DFT results

Task: estimate the r²SCAN with HSE06 band edges + a hydrogenic model with r²SCAN's band mass result for substitutional Gd on the Zn site (Gd_Zn) in zinc-blende ZnS (remark: the host's gap may be too narrow; this method missed its lab check; 4f levels left out).
Answer: ε(0/+) − Ev 3.34 eV and Ec − ε(0/+) 0.04 eV

Q: What does r2SCAN meta-GGA give for the C–O complex (C_i–O_i) in 4H-silicon carbide in No. 186 (4H polytype, charge -1, Cs symmetry, local vibrational mode: the 2nd highest of 5 found about its light atoms)?
A: The fraction of the mode's kinetic energy on one C atom 1.41 Å from the defect C atom is 0.63, the mode kinetic energy fraction on the defect C is 0.20, the fraction of the mode's kinetic energy on a nearby Si atom is 0.07, the kinetic energy distribution (KED) fraction for one silicon atom 1.92 Å from the defect's oxygen is 0.04, the mode kinetic energy fraction on the defect O is 0.03 and the angle between the c axis and the displacement of the defect C atom is 47 degrees.

Task: estimate the HSE06 on r²SCAN geometries result for an O atom (bonded to 3 Ga at 1.81 to 2.09 Å) in Ga2O3 (amorphous) (defect-free, quenched sample 8) (remark: such values missed their lab check; a learned potential made the glass).
Answer: ¹⁷O NMR quadrupolar coupling parameter C_Q -5.64 MHz

Task: estimate the PBEsol on r²SCAN+rVV10 geometries result for a shorted capacitor of tetragonal (P4mm) KNbO3 (001) between Fe(001) electrodes (17 cation planes thick, ending in NbO2, bcc Fe strained to fit the film, abrupt single-domain model) (remark: not checked against measurements; sensitive to the k-mesh; carriers spilled into the film in r2SCAN+rVV10, so barriers and fields reflect a pinned band edge, not the interface).
Answer: normal component of the electric field within the film (negative if directed against the polarisation) -2.0 MV/cm